Computed values

We ran HISS on a Si-centred dangling bond with mixed Si₂O back-bonding near SiO2 on Si-strained Si0.75Ge0.25(001) (0.7 Å into the Si0.75Ge0.25 from interface 2, total charge +1, reaction: Si-H + H in a bond of the channel → bare Si + H2) (remark: one path at one site in one model; the H2 is bound to the site; the same calculation in HSE06 missed its lab check) and found that its energy of the initial configuration referenced to the lone neutral dangling bond, a free H2 molecule and a hole at the Si0.75Ge0.25 VBM is -0.46 eV, its relative TS energy (reference: neutral dangling bond alone + H2 gas + hole at E_v of Si0.75Ge0.25) is 0.90 eV and its final-state energy E_FS measured from the separated neutral dangling bond, gas-phase H2 and hole at the top of the Si0.75Ge0.25 valence band is -0.01 eV.

When the gas-phase reaction AsH2(nPr) → AsH2 + nPr is calculated with PBE0-D3(BJ), the As-C bond length to the leaving ligand in the reactant is 1.973 Å, the total bond order to the leaving ligand (Wiberg-Mayer analysis) is 0.99, the relaxed force constant of the dissociating bond is 234 N/m, the q_Bader(leaving ligand) in the reactant is -0.24 e and the electronic bond dissociation energy without fragment relaxation is 300 kJ/mol.

When H diffusing interstitially in TiSi2 (space group No. 70) (no tunneling, with a the shortest axis and c the longest, in the fastest direction, along [010], under 1 bar of H2, as if the solution stayed dilute and no compound formed) is calculated with r2SCAN + harmonic transition-state theory (remark: not checked against measurements), the log₁₀ of the permeability Φ (atoms m⁻¹ s⁻¹) at 100 °C is 6.2, the log₁₀ of the permeability Φ (atoms m⁻¹ s⁻¹) at 400 °C is 12.0 and the log₁₀ of the permeability Φ (atoms m⁻¹ s⁻¹) at 800 °C is 14.8.

We ran r2SCAN+rVV10 on pseudomorphic Co on Ir(111) and found that its in-plane biaxial strain relative to the film's own bulk hcp (0001) (positive = tensile) is 10.0 %.

We ran HSE06 on r2SCAN geometries on an O atom (neighbours Zn at 1.92 Å (which has 3 O), Ga at 1.95 Å (3 O), Zn at 2.03 Å (4 O), In at 2.33 Å (6 O); 2.22 Å from the defect) at an O vacancy holding one H (charge -1; as H on metal; the missing O was bonded to 2 In, 1 Ga and 1 Zn; nearest metals In at 2.0 Å, Zn at 2.0 Å, Ga at 2.5 Å, In at 2.6 Å and Zn at 3.1 Å) in a-In–Ga–Zn–O with cation ratio In:Ga:Zn = 1:3:6 (remark: such values missed their lab check; a learned potential made the glass; the structure isn't a minimum in HSE06; metals trap two of the electrons, and in HSE06 such forms are almost never as stable as charge +1; includes a lasting rearrangement of the glass) and found that its NQCC C_Q for ¹⁷O is -1.10 MHz and its electric field gradient asymmetry parameter is 0.73.

When Ti on Si's site in α-Si3N4 (space group P31c) (on the 6c site with 4 N neighbours at a mean 1.74 Å) is calculated with r2SCAN with HSE06 band edges (remark: this method missed its lab check), the highest stable charge q is 0.00 e.

We ran r2SCAN+rVV10 on the reaction Rh* + Hhfac(g) → Rh(hfac)* + 0.5 H2(g) at the added Rh atom (originally bonded to 3 Rh) on Rh(111) with a single adatom (simulation cell with a 1.55 nm² cross-section parallel to the surface) (remark: not checked against measurements; r2SCAN+rVV10's magnetism here may be an artefact) and found that its ΔE of ligand uptake is -2.08 eV.

We ran HISS on an N dangling bond (backed by two Si) near the interface of Si3N4 on the polar faces of Al0.25Ga0.75N (2.7 Å into the amorphous Si3N4 from interface 1, the metal face, (0001), of Al0.25Ga0.75N against Si3N4, total charge 0, reaction: N• + H2 → N-H + H) (remark: one path at one site in one model; the dangling bond's spin starts on another atom; the released atom ends up bonded, not free; not checked against measurements) and found that its E_IS relative to neutral DB + H2(g) is 0.95 eV, its E_FS − E(DB⁰) − E(H2, gas) is -0.83 eV and its reaction energy referenced to isolated reactants, with the products fully separated is -0.38 eV.

When Y-substituted wurtzite Al0.75Sc0.25N (12.5% cation-site substitution) (unstressed, disorder represented by a single Al30Sc12Y6N48 quasirandom cell) is calculated with DFT (PBEsol), the c-axis longitudinal speed of sound under open-circuit conditions is 8.05 km s⁻¹.

We ran r2SCAN + Boltzmann transport with a constant mean free path on LuAuSi (space group P-6m2) (r2SCAN structure) (remark: this method missed its lab check; the mean Hall coefficient's sign depends on the scattering that is assumed; the bands' parts of the mean Hall coefficient nearly cancel, so unequal scattering could change even its sign) and found that its ordinary low-field Hall coefficient R_H for B ∥ a at 295 K (negative for electrons) is -30.0 ×10⁻¹⁰ m³/C, its ordinary Hall coefficient R_0 in the low-field limit (T = 295 K, H ∥ c, negative for electrons) is 19.1 ×10⁻¹⁰ m³/C and its direction-averaged ordinary low-field Hall coefficient R_H at 295 K (negative for electrons) is -13.6 ×10⁻¹⁰ m³/C.

When an O atom (bonded to 3 Ga and 1 Zn; 3.10 Å from the defect) at interstitial H (charge -1; as H on metal; nearest metals Zn at 1.6 Å, Ga at 1.8 Å, Ga at 2.7 Å, Ga at 3.4 Å and Ga at 3.4 Å) in a-In–Ga–Zn–O with cation ratio In:Ga:Zn = 1:4:1 is calculated with HSE06 on r2SCAN geometries (remark: such values missed their lab check; a learned potential made the glass; usually not the lowest form at this charge; the sign means little, as η is near 1), the NQCC C_Q for ¹⁷O is -2.52 MHz.

We ran RPBE//rev-vdW-DF2 on the reaction TiH(CH3)Cl2* + H* → Ti(CH3)Cl2* + H2* on Al-terminated Al3Ti(110) (remark: the saddle is only one stage's, and another may be higher; DFT didn't follow the whole path) and found that its E_act vs. separately adsorbed reactants is 0.83 eV.

We ran HSE06 on r2SCAN+rVV10 geometries on HfO2 in the monoclinic P21/c phase with cation-site fractions of 12.5% Gd and 6.25% Ti and a compensating O-site vacancy fraction of 3.12% (unstressed, disorder represented by a single Hf26Gd4Ti2O62 quasirandom cell) (remark: not checked against measurements; 4f levels left out) and found that its theoretical E_g (counting any defect levels) is 4.54 eV.

When the complex of two titanium atoms replacing two iridium atoms in Ir (space group No. 225) (supercell, N_sites = 108) is calculated with r2SCAN meta-GGA, the distance between the two titanium atoms in the most energetically favorable arrangement found is 3.81 Å.

We ran B2GP-PLYP-D3(BJ)//ωB97X-D3(BJ) on the gas-phase ion-pair formation e⁻ + TiCp2Cl2 → TiCpCl2⁺ + Cp⁻ + e⁻ (remark: not checked against measurements) and found that its thermodynamic threshold energy at 0 K is 8.51 eV.

We ran rev-vdW-DF2 on the band of the symmetric Ge-B stretch of BH2 bonded to two Ge (one mode per cell) at the reacting site after the step B2H6(g) → BH3* + BH3(g) (at the two atoms of one dimer (bare Ge and bare Ge)) on otherwise H-covered Si(001)-2×1, with its top layer of Ge (cell covering 2.4 square nanometres) (remark: the product may have lower forms) and found that its harmonic normal-mode frequency is 425 cm^-1.

When a H–H defect pair (H_i–H_i) in monoclinic HfO2 (space group No. 14) (charge +1, spin 1/2, about C1 symmetry, nucleus: Hf with 7 O at 2.06 to 2.25 Å, 3.2 Å from the atom with the most spin) is calculated with PBEsol on HSE06 geometries (remark: hardly checked against measurements for such a metal; this charge is never the stable one; the orbital term is left out, and may be large; the isotropic part lacks core polarization), the ¹⁷⁷Hf Fermi contact hyperfine interaction is -10.2 MHz and the ¹⁷⁷Hf dipolar HFC A_dip (A∥ = A_iso + 2A_dip) is 4.97 MHz.

When Ca on Si's site in zinc-blende GeSi (space group F-43m) (ordered model, neutral, Ca relaxed off the site) is calculated with HSE06 (partly with r2SCAN force constants) + T-matrix (remark: not checked against measurements; rough, as its electronic state depends on the k-points; the real, disordered material conducts heat much less well; rough, as it relaxed to another structure than r2SCAN's; that move may be an artifact of one k-point; rough, as its distortion may be an artifact of one k-point), the resonant frequency of phonon–defect scattering is 1.7 THz.

When gaseous Fe(CO)4(NH3) (name: amminetetracarbonyliron) is calculated with binary-encounter-Bethe (BEB) theory on Hartree-Fock orbitals with an ωB97M-V threshold (remark: not checked against measurements; its ionization threshold is unsure; Hartree-Fock's electronic state may differ from DFT's), the total ionisation cross section σ_ion for 50 eV electrons is 14.0 Å², the total ionisation cross section σ_ion for 70 eV electrons is 15.9 Å², the total ionisation cross section σ_ion for 100 eV electrons is 16.6 Å², the total ionisation cross section σ_ion for 200 eV electrons is 14.6 Å², the total ionisation cross section σ_ion for 500 eV electrons is 9.38 Å² and the total ionisation cross section σ_ion for 1000 eV electrons is 5.91 Å².

When Mo at an interstitial site (Mo_i) in CoSi2 (space group No. 225) is calculated with r2SCAN meta-GGA, the relaxation volume in a 192-site supercell is 13.8 Å^3, the nearest defect atom–Si distance is 2.47 Å and the Q_Bader(Mo), defect atom is 0.28 e.

When the gas-phase reaction BMe3(NH2Me) → BMe3 + MeNH2 is calculated with a collision-limit estimate on r2SCAN-D4//PBE0-D3(BJ) (remark: not checked against measurements), the log10 of an upper bound on the high-pressure rate constant in s⁻¹ at 200 °C is 11.4 and the log10 of an upper bound on the high-pressure rate constant in s⁻¹ at 300 °C is 12.7.

We ran B3LYP-D4/C-PCM on the aqueous cleavage of the Si-H bond of Si(SiH3)(NH2)(OH)-H (a cluster model of silicon with nitrogen) by F⁻ (3 further explicit waters, etchant at 1 mol/L, associative path) (remark: this method missed its lab check) and found that its ΔG at 25 °C from the lower to the upper of the two points defining the ωB97M-V barrier is 75.6 kJ/mol.

When the gas-phase reaction Ru(CO)4(SMe2) → Ru(CO)3(SMe2) + CO is calculated with a collision-limit estimate on CCSD(T)//PBE0-D3(BJ) (remark: not checked against measurements), the log10 of an upper bound on the high-pressure rate constant in s⁻¹ at 200 °C is 6.0, the log10 of an upper bound on the high-pressure rate constant in s⁻¹ at 300 °C is 8.0 and the log10 of an upper bound on the high-pressure rate constant in s⁻¹ at 400 °C is 9.5.

When a Zn atom (bonded to 4 O; to 5 O without the defect; 3.73 Å from the defect) at an O vacancy holding two H (charge +2; as one H on metal and a hydroxyl; the missing O was bonded to 2 In and 1 Ga; nearest metals Ga at 1.8 Å, In at 2.3 Å, In at 2.4 Å, Ga at 3.2 Å and In at 3.4 Å) in amorphous InGaZnO4 of low density (5.24 g/cm³) is calculated with r2SCAN meta-GGA (remark: not checked against measurements; a learned potential made the glass; without the cell's charged background, about 0.2 eV higher per unit of positive charge; with the core hole its sign may differ), the initial-state contribution to the Zn 1s binding energy shift from the average over Zn atoms in the defect-free film is -0.41 eV and the defect-induced initial-state shift in the Zn 1s binding energy of the same atom is 0.19 eV.

We ran ωB97M-V/SMD//B3LYP-D4 with 12 explicit outer waters plus a DLPNO-CCSD(T) correction found without them on the aqueous protolysis reaction [Ir(H2O)6]³⁺ ⇄ [Ir(OH)(H2O)5]²⁺ + H⁺ (remark: the same calculation in ωB97M-V/SMD missed its lab check; the method's mean absolute error on like measurements is 1.9 log units) and found that its pK_a at 25 °C is 1.9.

When the reaction Ta(NH)F* → Ta(NH)* + F* on N-terminated ε-TaN(10-11) is calculated with optB88-vdW//rev-vdW-DF2 (remark: this method puts whole depositions too far uphill), the reaction energy E_rxn, non-interacting separate adsorbates is 0.30 eV.

We ran HSE06 (partly with r2SCAN force constants) + T-matrix on Ga on C's site in C (space group Fd-3m) (charge -1) (remark: not checked against measurements) and found that its resonant frequency of phonon–defect scattering is 8.4 THz.

We ran TASK on Si3N4 on Si(111) (the stack's interface 2) (remark: one small model of the interface; the same calculation in HSE06 missed its lab check) and found that its valence band discontinuity, E_v(Si) − E_v(amorphous Si3N4) is 1.19 eV and its conduction band offset (CBO) of amorphous Si3N4 relative to Si, positive if the amorphous Si3N4 CBM is higher is 2.32 eV.

When the reaction Al-O + NH3 → Al-NH2 + H-O of one molecule with one Al-O bond in amorphous phase of HfAl2O5 (post-reaction configuration for one typical 1.85 Å bond, original first shell of the attacked Al: 5 O, of the leaving O: 3 Al at 100° and 131° to the bond) is calculated with r2SCAN+rVV10 (remark: a learned potential made the glass; other bonds change too), the Al···O separation of the attacked centre and the leaving atom is 3.33 Å, the separation between the Al under attack and the incoming molecule's N is 1.95 Å, the distance between the N of the molecule and the transferred H is 2.96 Å and the distance between the leaving O and the transferred H is 1.19 Å.

We ran r2SCAN with HSE06 band edges on Si-site Na (Na_Si) in 3C-SiC (space group No. 216) and found that its trap level E_t − E_v (0/-) is 1.81 eV and its trap depth E_c − E_t (0/-) is 0.42 eV.

We ran r2SCAN with HSE06 band edges on Zn-site Au (Au_Zn) in inverse spinel Zn2SnO4 (space group No. 91) (Wyckoff 4c, CN = 4 (O), d_avg = 1.99 Å) (remark: spin-orbit coupling matters here, and is left out; less sure for a partly filled d or f shell; the host's gap may be too narrow; this method missed its lab check) and found that its trap level E_t − E_v (2+/+) is 0.74 eV, its trap depth E_c − E_t (2+/+) is 2.53 eV, its trap level E_t − E_v (+/0) is 1.15 eV, its trap depth E_c − E_t (+/0) is 2.12 eV, its trap level E_t − E_v (0/-) is 2.15 eV and its trap depth E_c − E_t (0/-) is 1.12 eV.

We ran B2GP-PLYP-D3(BJ)//ωB97X-D3(BJ) on the gas-phase dissociative electron attachment e⁻ + SiF2(NEt2) → SiF2 + NEt2⁻ (remark: not checked against measurements) and found that its thermodynamic threshold energy at 0 K is 1.41 eV.